## tetragonal zinc vanadium selenide ZnV2Se4 (space group I41/amd)
r²SCAN results
site-resolved magnetic moment (V): 1.92 μ_B
site-resolved magnetic moment (Se): -0.09 μ_B

## Al2RhBr8 (space group C2/m)
HSE results
calculated Eg: 2.39 eV

## triclinic C11H12O5S (space group P-1)
r2SCAN+rVV10 results
closest H–O contact distance: 1.01 Å
closest C–H contact distance: 1.08 Å
closest C–O contact distance: 1.22 Å
shortest C–C bond length: 1.39 Å
closest O–S contact distance: 1.45 Å

## monoclinic nickel scandium selenide NiSc6Se5 (space group C2/m)
r²SCAN results
fraction of incident sunlight absorbed by an opaque specimen: 63 %
light transmittance τv of a 10 nm layer: 54 %
hyperbolic bandwidth: 0.00 eV
average interband ε₂ between 800 and 2500 nm: 17

## Cs3Sr2US6 (space group C2/m)
r2SCAN+rVV10 results
valence-band separation Ev1 − Ev2 within the VBM spin channel: 0.59 eV
splitting between the highest spin-up and highest spin-down valence states: 0.64 eV

## monoclinic iron titanium oxide Fe2TiO4 (space group C2/c)
r2SCAN+U results
stiffness coefficient c44: 55.2 GPa
stiffness coefficient c55: 38.3 GPa
stiffness coefficient c66: 56.2 GPa
stiffness coefficient c15: 29.4 GPa
stiffness coefficient c25: -9.2 GPa
stiffness coefficient c35: 0.5 GPa

## orthorhombic Ca-Pt-Au compound Ca5PtAu2 (space group Pbam)
r²SCAN results
mean Bader atomic volume of calcium: 15.9 Å³
mean Bader atomic volume of platinum: 47.6 Å³
mean Bader atomic volume of gold: 46.0 Å³

## triclinic C44H26 (space group P-1)
r2SCAN+rVV10 results
effective electron mass at 20° to the [111] direction: 0.48 m₀
effective electron mass at 8° to the [1−11] direction: 2.4 m₀
effective electron mass at 19° to the [10−1] direction: 23 m₀

## triclinic C18H34B2FeN2 (space group P-1)
r2SCAN with spin–orbit coupling results
magnitude of the valence-band spin splitting: 0.00 meV
linear-in-k valence-band spin-splitting parameter: 0.00 eV Å
conduction-band spin splitting Δc: 0.00 meV
k-linear conduction-band spin-splitting coefficient: 0.00 eV Å

## triclinic C14H20N2O10 (space group P-1)
r2SCAN+rVV10 results
mean Bader atomic volume of carbon: 7.7 Å³
mean Bader atomic volume of hydrogen: 4.2 Å³
mean Bader atomic volume of oxygen: 17.1 Å³
mean Bader atomic volume of nitrogen: 9.9 Å³

## tetragonal potassium magnesium chloride K3MgCl5 (space group I4/mcm)
r2SCAN+rVV10 results
formation energy from the elements: -2.26 eV/atom

## Pd2InBi (space group Pbcm)
r²SCAN results
⟨q_Bader⟩(Pd): -0.53 e
⟨q_Bader⟩(In): 0.65 e
⟨q_Bader⟩(Bi): 0.42 e

## monoclinic EuAt2·2H2O (space group C2/c)
r²SCAN results
average electron effective mass: 0.22 m₀

## tetragonal Pd-Mn-Al compound Pd2MnAl (space group P4/mmm)
r²SCAN results
Pd 4d orbital occupancy per atom: 9.4
DOS-weighted average of E − EF over occupied Pd 4d states: -3.80 eV
Mn 3d orbital occupancy per atom: 5.5
DOS-weighted average of E − EF over occupied Mn 3d states: -3.33 eV
Al 3p orbital occupancy per atom: 2.4
DOS-weighted average of E − EF over occupied Al 3p states: -3.83 eV

## trigonal K1.5Na0.5CrO4
r2SCAN shifted to the HSE06 gap results
optical absorption edge at 1 μm⁻¹ (direct transitions only): 4.58 eV
calculated optical absorption onset relative to Eg: 0.09 eV
optical absorption edge at 10 μm⁻¹ (direct transitions only): 4.65 eV
direct absorption coefficient at 589 nm: 0.00 per μm
η_max of an ideal 0.5 μm thick solar cell (direct transitions only): 0.0 %

## tetragonal Y-Pd-Sn compound Y4Pd15Sn (space group P4/mmm)
r²SCAN results
Sn 5p orbital occupancy per atom: 2.3
DOS-weighted average of E − EF over occupied Sn 5p states: -4.35 eV

## C14H12N2O2 (space group Pc)
r2SCAN+rVV10 results
energy above the convex hull: 219 meV per atom
cohesive energy Ec: 5.16 eV/atom
mass density: 1.42 g/cc

## triclinic actinium copper osmium oxide AcCuOsO6 (space group P1)
r2SCAN shifted to the HSE06 gap results
n (λ = 589 nm, E at 33° to c): 2.07
n (λ = 589 nm, E at 38° to a): 2.59
index of refraction at 589 nm for light polarized almost perpendicular to the ac-plane: 3.24

## orthorhombic Ru-Pt-Ga compound Ru2PtGa3 (space group Cmmm)
r²SCAN results
Ga 4p orbital occupancy per atom: 2.0
DOS-weighted average of E − EF over occupied Ga 4p states: -4.50 eV

## tetragonal francium manganese chloride Fr3Mn2Cl7 (space group I4/mmm)
r2SCAN+U+rVV10 results
basal-plane hole effective mass: 7.9 m₀
mh* (∥ c): 5.5 m₀

## hexagonal neptunium antimonide Np2Sb (space group P63/mmc), Np-237 Mossbauer data
r²SCAN results
isomer shift at Np nuclei (NpAl2 standard): 10 mm/s

## monoclinic manganese nitride Mn6N (space group C2/m)
r²SCAN results
stiffness coefficient c44: 71.1 GPa
stiffness coefficient c55: 64.9 GPa
stiffness coefficient c66: 69.7 GPa
stiffness coefficient c15: -8.6 GPa
stiffness coefficient c25: 16.4 GPa
stiffness coefficient c35: 0.1 GPa

## tetragonal Sr-Ag-Zn-In compound Sr2Ag4Zn3In (space group P-4m2)
r²SCAN results
bulk elastic modulus: 57 GPa

## hexagonal W-Mn-Fe compound W2MnFe3 (space group P63/mmc)
r²SCAN results
shortest Fe–Fe bond length: 2.27 Å
closest Mn–Fe contact distance: 2.42 Å
closest W–Fe contact distance: 2.75 Å